* gaseous Cu(acnac)2, acnac: 4-methylamino-3-penten-2-onato: PBE0-D3(BJ) Cu-N distance (centre to ligand) 1.957 Å, Cu-O distance (centre to ligand) 1.920 Å, intrinsic atomic orbital charge on the central Cu 1.23 e, Bader charge on the central Cu 1.16 e
* the transition state of the gas-phase ligand exchange Cu(Me-amd) + AlH3 → CuH + AlH2(Me-amd), singlet path, step 2 of 2; Me-amd: N,N'-dimethylacetamidinate: ωB97X-D3(BJ) Cu-N distance (bond that the reaction breaks) 1.94 Å, Cu-N Mayer bond order (bond that the reaction breaks) 0.39, Al-H distance (bond that the reaction breaks) 3.44 Å, Al-H Mayer bond order (bond that the reaction breaks) 0.00, Cu-H distance (bond that the reaction forms) 1.50 Å, Cu-H Mayer bond order (bond that the reaction forms) 0.94